DFT results

Q: What does HSE06 ΔSCF on r2SCAN geometries give for the Ti-O pair (Ti_Zr–O_i) in m-O2Zr (charge -2, atom: Zr with 8 O at 2.07 to 2.40 Å, 2.1 Å from the defect) (remark: such values missed their lab check, which had only other elements)?
A: The Zr 3d binding energy shift with respect to the pristine bulk is -0.61 eV.

Task: estimate the PBEsol ΔSCF on r2SCAN geometries result for a Zr atom (bonded to 6 O at 2.03 to 2.31 Å and 1 F at 2.14 Å; bonded to the added F; 3.3 Å into the monoclinic ZrO2(010) from the electrode's outer plane) at F on O's site (2.0 Å into the monoclinic ZrO2(010) from the electrode's outer plane) in a stack of metal-insulator-metal stack of monoclinic (010) ZrO2 with (001) TiN electrodes and an additional oxygen dose of 5.5 × 10¹⁴ atoms/cm² (remark: atoms' shifts narrowly missed their lab check; one small model of the interface; a final state screened by an electron from the metal, up to 1 eV under the poorly screened one; the shift's zero is unsure by a few tenths of an eV).
Answer: Zr 3d CLS vs. the average BE 3–5.5 Å from the metal in defect-free m-ZrO2(010) 0.17 eV, Zr 3d binding energy shift due to initial-state effects, taking as reference the mean line 3 to 5.5 Å from the metal in the defect-free monoclinic ZrO2(010) film 0.44 eV and total minus initial-state Zr 3d binding-energy shift, both referenced to the average 3–5.5 Å from the metal in monoclinic ZrO2(010) without the defect -0.27 eV

Task: estimate the HSE06 ΔSCF result for a Zr atom (bonded to 6 O at 2.04 to 2.43 Å and 1 Zr at 3.28 Å; 2.0 Å from the defect's centre; 4.2 Å into the orthorhombic Hf0.5Zr0.5O2 from the interface) at an O vacancy (charge -2; 5.9 Å into the orthorhombic Hf0.5Zr0.5O2 from the interface) in a stack of o-phase Hf0.5Zr0.5O2(100) on an amorphous SiO2 layer (remark: atoms' shifts narrowly missed their lab check; one small model of the interface; the alloy is an ordered stand-in).
Answer: Zr 3d chemical shift relative to the same atom in the absence of the defect -2.61 eV

Q: What does r2SCAN ΔSCF give for the Si-Zr pair (Si_La–Zr_La) in hexagonal La2O3 [P-3m1] (charge +2, atom: Zr with 6 O at 2.10 to 2.20 Å, part of the defect) (remark: such values missed their lab check, which had only other elements)?
A: The ΔE_B(Zr 3d) relative to Zr_La (q = +1) is 0.13 eV, the initial-state contribution to the Zr 3d core-level shift relative to substitutional Zr on the La site in charge state +1 is 0.03 eV and the core-hole screening contribution to the Zr 3d binding-energy shift with respect to substitutional Zr_La with charge +1 is 0.10 eV.

Q: What does PBEsol ΔSCF on r2SCAN geometries give for the vacancy-vacancy pair (V_O–V_O) in zircon (O4SiZr) (charge -2, atom: Zr with 5 O at 2.14 to 2.52 Å and 1 Si at 2.69 Å, 1.7 Å from the defect) (remark: such values missed their lab check, which had only other elements; less sure, as charge may have moved towards the hole)?
A: The Zr 3d binding energy shift with respect to the pristine bulk is -2.95 eV.

Q: What does r2SCAN ΔSCF on HSE06 geometries give for a Zr atom (bonded to 5 O at 2.00 to 2.13 Å; 2.4 Å from the defect's centre; 0.4 Å into the amorphous ZrO2 from the interface) at an O vacancy (charge 0; 2.0 Å into the amorphous Al2O3 from the interface) in a stack of amorphous ZrO2 on amorphous Al2O3 (remark: atoms' shifts narrowly missed their lab check; one small model of the interface)?
A: The E_B − ⟨E_B⟩ for Zr 3d (average taken inside the amorphous ZrO2 without the defect) is -0.43 eV.

Task: estimate the LAK ΔSCF on r2SCAN geometries result for a Zr atom (bonded to 6 O at 2.08 to 2.40 Å and 1 F at 2.15 Å; bonded to the added F; 2.8 Å into the orthorhombic Hf0.5Zr0.5O2 from the electrode's outer plane that the polarization points towards) at F on O's site (1.1 Å outside the electrode's outer plane that the polarization points towards) in a stack of orthorhombic Hf0.5Zr0.5O2 capacitor with TiN(111) electrodes (remark: atoms' shifts narrowly missed their lab check; one small model of the interface; includes a wider rearrangement of the stack; atoms move off their sites; the stack's own moments are left out; without the defect, a final state screened by an electron from the metal, up to 1 eV under the poorly screened one; a final state screened by an electron from the metal, up to 1 eV under the poorly screened one).
Answer: Zr 3d chemical shift relative to the same atom in the absence of the defect -0.13 eV

Q: What does PBEsol ΔSCF on r2SCAN geometries give for the Si-Zr pair (Si_Al–Zr_Al) in alpha-Al2O3 [R-3c] (charge -2, atom: Zr with 6 O at 1.99 to 2.25 Å, part of the defect) (remark: such values missed their lab check, which had only other elements; less sure, as charge may have moved towards the hole)?
A: The ΔE_B(Zr 3d) relative to Zr_Al (q = +1) is -3.17 eV.

Task: estimate the r2SCAN ΔSCF result for the F-Zr pair (F_O–Zr_Sc) in cubic O3Sc2 [Ia-3] (charge 0, on the Sc site with 6 O at 2.08 to 2.16 Å, atom: Zr with 5 O at 2.05 to 2.24 Å and 1 F at 2.64 Å, part of the defect) (remark: such values missed their lab check, which had only other elements).
Answer: ΔE_B(Zr 3d) relative to Zr_Sc (q = +1) -1.85 eV, initial-state contribution to the Zr 3d core-level shift relative to substitutional Zr on the Sc site in charge state +1 -1.13 eV and core-hole screening contribution to the Zr 3d binding-energy shift with respect to substitutional Zr_Sc with charge +1 -0.72 eV

Q: What does HSE06 ΔSCF on r2SCAN geometries give for the N-Ta pair (N_O–Ta_Hf) in HfO4Zr [Pc] (polar orthorhombic phase, Hf and Zr in alternate (001) planes, charge 0, on the O site with 2 Hf at 2.13 to 2.25 Å and 2 Zr at 2.13 to 2.26 Å, atom: Zr with 6 O at 2.05 to 2.28 Å and 1 N at 2.12 Å, 2.1 Å from the defect) (remark: such values missed their lab check, which had only other elements)?
A: The Zr 3d binding energy shift with respect to the pristine bulk is -0.42 eV.

Q: What does r2SCAN ΔSCF give for the Zn-Zr pair (Zn_In–Zr_In) in cubic In2O3 (charge 0, on the In site with 6 O at 2.18 Å and the In site with 6 O at 2.13 to 2.23 Å, atom: Zr with 6 O at 2.04 to 2.21 Å, part of the defect) (remark: such values missed their lab check, which had only other elements)?
A: The ΔE_B(Zr 3d) relative to Zr_In (q = +1) is -0.47 eV, the initial-state contribution to the Zr 3d core-level shift relative to substitutional Zr on the In site in charge state +1 is -0.46 eV and the core-hole screening contribution to the Zr 3d binding-energy shift with respect to substitutional Zr_In with charge +1 is -0.01 eV.

Q: What does HSE06 ΔSCF on r2SCAN geometries give for the Zr-N pair (Zr_Hf–N_i) in monoclinic HfO2 (charge +1, atom: Zr with 7 O at 2.12 to 2.23 Å and 1 N at 2.16 Å, part of the defect) (remark: such values missed their lab check, which had only other elements)?
A: The ΔE_B(Zr 3d) relative to Zr_Hf (q = 0) is 0.01 eV.